Q: What does rev-vdW-DF2//r2SCAN+rVV10 give for SiMe3Cl adsorbed on bare anatase TiO2(001) (coverage 0.78 per nm², reacted: split into SiC3H9 (on O) and Cl (on Ti), 1 Si-Cl bond opened) (remark: not checked against measurements; the real surface's reconstruction is left out; the surface is metastable, as it has a lower form; other products may be lower)?
A: The reactive adsorption energy from the gas (negative if exothermic) is -2.08 eV.

Task: estimate the r2SCAN+rVV10 result for InMe3 adsorbed on α-cristobalite SiO2(101) with 4.9 OCH3 per nm² (coverage 0.61 per nm², reacted: split into InC2H6 (on O) and C2H6 (with CH3 from the surface, unbound), 1 In-C bond opened) (remark: not checked against measurements; other products may be lower).
Answer: reactive adsorption energy from the gas (negative if exothermic) -2.39 eV

Task: estimate the r2SCAN+rVV10 result for MoF$_6$ adsorption on clean Ia-3 In$_2$O$_3$(111) (coverage 0.56 per nm², reacted: split into MoOF5 (with O from the surface, on In) and F (on In), 1 Mo-F bond opened) (remark: not checked against measurements; other products may be lower).
Answer: reactive adsorption energy from the gas (negative if exothermic) -3.91 eV

Task: estimate the ωB97M-V//r2SCAN+rVV10 result for SiH2I2 adsorbed on GaN(0001), with OH on three in four of the top Ga atoms and H2O on the rest (coverage 0.95 per nm², reacted: split into SiOH3I (with OH from the surface, unbound) and I (on Ga), 1 I-Si bond opened) (remark: not checked against measurements; the slab has an unscreened polarization field; the surface is metastable, as it has a lower form; other products may be lower).
Answer: reactive adsorption energy from the gas (negative if exothermic) -1.71 eV

Task: estimate the r2SCAN+rVV10 result for adsorbed SiH$_3$(NiPr$_2$) on bare Cu(100) (coverage 0.99 per nm², reacted: split into SiC6H16N (on Cu) and H (on Cu), 1 Si-H bond opened) (remark: this method missed its lab check; other products may be lower).
Answer: reactive adsorption energy from the gas (negative if exothermic) -1.88 eV

Q: What does ωB97M-V//r2SCAN+rVV10 give for CO adsorbed on bare Si(111), with adatoms and rest atoms (2×2) (coverage 0.65 per nm², reacted: its C on 2 Si, inserted into a surface bond, and in the surface 1 Si-Si bond opened) (remark: the same calculation in r2SCAN+rVV10 missed its lab check; other products may be lower)?
A: The reactive adsorption energy from the gas (negative if exothermic) is -0.38 eV.

Task: estimate the RPBE-D3//r2SCAN+rVV10 result for SiHMe3 adsorbed on Ge(100)-(2×1), with one OH and one H on each dimer, and every OH on the same side of the row (coverage 0.78 per nm², reacted: split into SiC3H10O (with OH from the surface, unbound) and H (on Ge), 1 Si-H bond opened) (remark: not checked against measurements; other products may be lower).
Answer: reactive adsorption energy from the gas (negative if exothermic) -1.23 eV

Q: What does RPBE-D3//r2SCAN+rVV10 give for NF$_3$ on clean monoclinic HfO$_2$(001) (coverage 0.95 per nm², reacted: split into N (on O) and 3 × F (on Hf), 3 F-N bonds opened) (remark: not checked against measurements; the surface is metastable, as it has a lower form; other products may be lower)?
A: The reactive adsorption energy from the gas (negative if exothermic) is -7.02 eV.

Task: estimate the rev-vdW-DF2 result for adsorbed GeH$_4$ on bare Ti(0001) (coverage 0.84 per nm², reacted: split into GeH (on Ti) and 3 × H (on Ti), 3 Ge-H bonds opened) (remark: the same calculation in r2SCAN+rVV10 missed its lab check; the program warned about an electronic state).
Answer: reactive adsorption energy from the gas (negative if exothermic) -5.11 eV

Q: What does r2SCAN+rVV10 give for HCOOH on bare wurtzite-structured ZnO(10$\bar{1}$0) (coverage 0.75 per nm², reacted: split into CHO2 (on Zn) and H (on O), 1 O-H bond opened) (remark: other products may be lower)?
A: The reactive adsorption energy from the gas (negative if exothermic) is -2.40 eV.

Task: estimate the r2SCAN+rVV10 result for adsorbed O$_3$ on bare Ru(10$\bar{1}$0) (coverage 1.09 per nm², reacted: split into 3 × O (on Ru), 2 O-O bonds opened) (remark: this method missed its lab check; other products may be lower).
Answer: reactive adsorption energy from the gas (negative if exothermic) -10.62 eV

Q: What does rev-vdW-DF2//r2SCAN+rVV10 give for MoO$_2$Cl$_2$ on GaAs(110) with every top Ga capped by one OH and every top As capped by one H (coverage 0.74 per nm², reacted: split into MoO3Cl (with O from the surface, unbound) and Cl (on Ga), 1 Mo-Cl bond opened) (remark: not checked against measurements; the surface is metastable, as it has a lower form; other products may be lower)?
A: The reactive adsorption energy from the gas (negative if exothermic) is -1.64 eV.

Q: What does r2SCAN+rVV10 give for EtSH adsorbed on bare monoclinic ZrO2(001) (coverage 0.93 per nm², reacted: split into C2H5S (on Zr) and H (on O), 1 S-H bond opened) (remark: not checked against measurements; the surface is metastable, as it has a lower form; other products may be lower)?
A: The reactive adsorption energy from the gas (negative if exothermic) is -2.02 eV.

Q: What does HSE06-D3//r2SCAN+rVV10 give for SiMe3Cl adsorbed on hydroxylated α-Al2O3(1-102), with 4.1 terminal OH and 4.1 bridging OH per nm² (coverage 0.82 per nm², reacted: split into SiC3H9 (on O) and Cl (on Al), 1 Si-Cl bond opened) (remark: not checked against measurements; other products may be lower)?
A: The reactive adsorption energy from the gas (negative if exothermic) is -1.94 eV.

Q: What does rev-vdW-DF2 give for adsorbed BCl$_3$ on bare Nb(110) (coverage 0.81 per nm², reacted: split into BCl (on Nb) and 2 × Cl (on Nb), 2 B-Cl bonds opened) (remark: the same calculation in r2SCAN+rVV10 missed its lab check; other products may be lower)?
A: The reactive adsorption energy from the gas (negative if exothermic) is -4.72 eV.

Q: What does HSE06-D3//r2SCAN+rVV10 give for SF$_6$ adsorbed on the hydroxylated bixbyite Y$_2$O$_3$ (111) surface (3.1 bridging OH nm⁻²) (coverage 0.52 per nm², reacted: split into SF3 (unbound) and 3 × F (on Y), 3 S-F bonds opened) (remark: not checked against measurements; other products may be lower)?
A: The reactive adsorption energy from the gas (negative if exothermic) is 0.34 eV.